compound & space group & functional & thermal expansion along c at 300 K by r2SCAN+U [10⁻⁶/K] \\
\hline
Mn5 O8 & C2/m & r2SCAN+U, quasi-harmonic to first order & 7.0 \\